First-principles data

1. amorphous SiO2 with an orthorhombic Hf0.5Zr0.5O2(100) overlayer, Zr atom (bonded to 6 O at 2.07 to 2.59 Å; 2.0 Å from the defect's centre; 6.1 Å into the orthorhombic Hf0.5Zr0.5O2 from the interface) at an O vacancy (charge -2; 4.5 Å into the orthorhombic Hf0.5Zr0.5O2 from the interface) in a stack: r²SCAN ΔSCF on HSE06 geometries (remark: atoms' shifts narrowly missed their lab check; one small model of the interface; the alloy is an ordered stand-in) core-level Zr 3d binding-energy shift (relative to the same atom without the defect) -2.31 eV
2. hexagonal La2O3 (P-3m1), Hf on La's site next to Zr on La's site, charge 0, on the O site with 4 La at 2.37 to 2.45 Å, atom: Zr with 5 O at 2.08 to 2.18 Å, part of the defect: r²SCAN ΔSCF (remark: such values missed their lab check, which had only other elements) core-level Zr 3d binding-energy shift (relative to Zr on La's site at charge +1) -1.64 eV, initial-state part of the Zr 3d shift (relative to Zr on La's site at charge +1) -0.91 eV, final-state (screening) part of the Zr 3d shift (relative to Zr on La's site at charge +1) -0.73 eV
3. amorphous ZrO2 between TiN(001) electrodes with 5.2 more O per nm², Zr atom (bonded to 6 O at 2.08 to 2.25 Å and 1 N at 2.72 Å; 1.9 Å from the defect's centre; 2.7 Å into the amorphous ZrO2 from the electrode's outer plane) at an O vacancy (2.0 Å into the amorphous ZrO2 from the electrode's outer plane) in a stack: PBEsol ΔSCF on r²SCAN geometries (remark: atoms' shifts narrowly missed their lab check; one small model of the interface; includes a wider rearrangement of the stack; atoms move off their sites; the defect has rebonded away from its first site; a final state screened by an electron from the metal, up to 1 eV under the poorly screened one) core-level Zr 3d binding-energy shift (relative to the same atom without the defect) 0.08 eV, initial-state part of the Zr 3d shift (relative to the same atom without the defect) 0.20 eV, final-state (screening) part of the Zr 3d shift (relative to the same atom without the defect) -0.12 eV
4. baddeleyite-type hafnium oxide, Ti–Zr complex (Ti_Hf–Zr_Hf), charge 0, atom: Zr with 7 O at 2.05 to 2.26 Å, part of the defect: HSE06 ΔSCF on r²SCAN geometries (remark: such values missed their lab check, which had only other elements) core-level Zr 3d binding-energy shift (relative to Zr on Hf's site at charge 0) 0.06 eV
5. cubic yttrium oxide (Ia-3), Zr–O complex (Zr_Y–O_i), charge +1, on the Y site with 6 O at 2.25 to 2.33 Å, atom: Zr with 7 O at 2.12 to 2.22 Å, part of the defect: HSE06 ΔSCF on r²SCAN geometries (remark: such values missed their lab check, which had only other elements) core-level Zr 3d binding-energy shift (relative to Zr on Y's site at charge +1) -0.11 eV